* Re_6 on single-layer WS₂, lowest-energy isomer identified, without surface reaction: r2SCAN+rVV10 (remark: this method missed its lab check; rests on an intact structure that is metastable against reacting with the surface) energy to split into adsorbed clusters of 4 and 2 atoms 5.89 eV, energy to split into adsorbed clusters of 3 and 3 atoms 6.46 eV
* Pd_6 cluster on a 1T-HfS₂ monolayer, lowest-energy isomer identified, without surface reaction: HSE06+D3(BJ)//r2SCAN+rVV10 (remark: the same calculation in r2SCAN+rVV10 missed its lab check; a larger cell may hold a lower, longer shape; rests on an intact structure that is metastable against reacting with the surface) energy to split into adsorbed clusters of 4 and 2 atoms -0.05 eV
* supported Co6 cluster on SiO₂(101) in the α-cristobalite phase (NH₂ density 4.9 nm⁻²), lowest-energy isomer identified, without surface reaction: rev-vdW-DF2 (remark: the same calculation in r2SCAN+rVV10 missed its lab check; may include a change of the surface itself; rests on an intact structure that is metastable against reacting with the surface; a cluster changed between flat and heaped in this method; the surface is metastable, as it has a lower form; the flat form isn't level) energy to split into adsorbed clusters of 4 and 2 atoms 3.33 eV